DFT results

formula, symmetry, case, method, remark, result
ZnInGaO4, R3m, "Er on In's site, ordered model, neutral, averaged over directions", r²SCAN + T-matrix and Boltzmann transport, "this method missed its lab check; the real, disordered material conducts heat much less well", "κ_lat(300 K) at a defect concentration of 1×10¹⁷ cm⁻³ 24.8 W/m-K; kL (300 K, defect conc. 1e18 cm⁻³) 24.7 W/m-K; phonon contribution to the thermal conductivity at 300 K with 1 × 10¹⁹ defects per cm³ 24.3 W/m-K; 300 K lattice thermal conductivity at a defect density of 1E20 cm-3 22.1 W/m-K; 300 K lattice thermal conductivity at a defect density of 1E21 cm-3 16.0 W/m-K"
amorphous SiO₂ with 4.1 OH per 100 Å² of surface, -, "reaction O-H* + Ru(tmm)(CO)3 → O-Ru(CO)3(tmm·H)* (Ru(tmm)(CO)3 = tricarbonyl(trimethylenemethane)ruthenium) at a full inhibitor layer of butanoic acid (bound by nPrCOOH + OH* → C4H7O2* + H2O; 3.4 per nm²), less one molecule per cell,, 1.45 nm² cell, gas at 10 Pa", transition-state theory on rev-vdW-DF2//r²SCAN+rVV10, not checked against measurements; an unconfirmed saddle; one patch of a glass that a learned potential made; the slab has a lower form; with estimated vibrations, "Arrhenius activation energy for reaction from the adsorbed state (250 °C) 0.94 eV; base-10 logarithm of the unimolecular rate constant from the adsorbed state in s⁻¹ at 250 °C 3.1; log10 of the reverse rate constant in s⁻¹ at 250 °C 3.8; log10 of forward reaction events per site per second at 250 °C, disregarding the reverse reaction -6.1"